Calculated properties

Crystal  Space group  Method  Result
Sr₂Fe₃O₃Se₂  Pbam  DFT (r2SCAN)  bulk/shear modulus ratio 1.96; longitudinal speed of sound 4.96 km/s; shear wave velocity 2.73 km/s; Debye-averaged speed of sound 3.04 km/s; Debye temperature 361 K; κL,min 0.92 W/mK
zirconium cobalt nitride (Zr₄CoN₂)  Cmcm  DFT (r2SCAN)  mean atomic volume 15.0 Å³/atom
C2H8N2O3  Pna21  r2SCAN+rVV10  computed energy band gap 4.13 eV
intermetallic HfPd₆Ga  P4/mmm  DFT (r2SCAN)  small-sphere absorption in water over the 400–700 nm range 9.8 μm²/μm³; small-sphere absorption in water over the 700–1350 nm range 3.4 μm²/μm³